Computed values

compound & symmetry & system & method & remark & result \\
\hline
KNbN2 & P41212 & interstitial He & LAK & in a cell of 16 atoms & binding energy of an extra helium atom to the host lattice -0.52 eV; ΔV on adding one He atom 2.8 Å3 \\
hexagonal RbLaO(CO$_{3}$) & P-6m2 & interstitial helium & r2SCAN & in a cell of 21 atoms & binding energy of an extra helium atom to the host lattice -0.14 eV; ΔV on adding one He atom 0.8 Å3 \\
tetragonal La$_{3}$Nb$_{2}$N$_{6}$ & I4/mmm & interstitial helium & r2SCAN & - & binding energy of an extra helium atom to the host lattice -0.90 eV; ΔV on adding one He atom 3.4 Å3; difference in total cell magnetic moment (with minus without one interstitial He atom) 0.00 μB \\
Na2Pd3Pt3GeSi3 & Cmmm & interstitial He & r2SCAN & in a cell of 24 atoms & binding energy of an extra helium atom to the host lattice -0.74 eV; ΔV on adding one He atom 2.8 Å3 \\